Calculated properties

According to r2SCAN+rVV10, the reaction Si-CH3 + H2S → Si-SH + CH4 of one molecule with one Si-CH3 bond in organosilicate glass (SiCOH) with one methyl group to each Si (modelled as Si22C22O33H66) (at one 1.85 Å bond picked for a low transition state, with the attacked Si bonded to 2 O and 2 C, and the leaving C to 3 H and 1 Si at angles of 111°, 111° and 113° to the bond, in the product) (remark: the glass is a bond-switching model) has a Bader charge on the attacked Si atom of 3.02 e and a Bader charge of the molecule-derived S of -0.67 e.

According to r2SCAN+rVV10, the reaction Si-C + CH3OH → Si-OCH3 + H-C of one molecule with one Si-C bond in non-crystalline SiC hydrogenated to 42 at.% H (cell formula Si40C44H60) (at one 1.89 Å bond picked as typical, with the attacked Si bonded to 4 C, and the leaving C to 2 H and 2 Si at angles of 105°, 107° and 115° to the bond, in the product) (remark: the glass is a bond-switching model; other bonds change too) has a Bader charge on the attacked Si atom of 2.81 e, a QTAIM charge of the leaving C atom of -0.53 e, a Bader charge of the molecule-derived O of -1.44 e and a partial charge (Bader) on the transferred H of -0.04 e.

At the r2SCAN+rVV10 level, the reaction Si-Si + HBr → Si-Br + H-Si of one molecule with one Si-Si bond in hydrogenated amorphous Si network (H12Si108) in which 10% of the atoms are H (at one 2.29 Å bond picked as typical, with the attacked Si bonded to 1 H and 3 Si, and the leaving Si to 4 Si at angles of 103°, 113° and 123° to the bond, with the molecule beside it, before it reacts) (remark: a learned potential made the glass) shows a Bader charge on the attacked Si atom of 0.35 e, a QTAIM charge of the leaving Si atom of -0.18 e, a Bader charge of the molecule-derived Br of -0.21 e and a partial charge (Bader) on the transferred H of 0.12 e.

According to r2SCAN+rVV10, the reaction Si-O + CH3OH → Si-OCH3 + H-O of one molecule with one Si-O bond in OSG network (SiCOH) of composition Si32C16O48H32 whose bridging units are 25% CH2 (at one 1.64 Å bond picked for a low product, with the attacked Si bonded to 3 O and 1 C, and the leaving O to 2 Si at an angle of 135° to the bond, in the product) (remark: the glass is a bond-switching model) has a Bader charge on the attacked Si atom of 3.14 e, a QTAIM charge of the leaving O atom of -1.48 e, a Bader charge of the molecule-derived O of -1.39 e and a partial charge (Bader) on the transferred H of 0.67 e.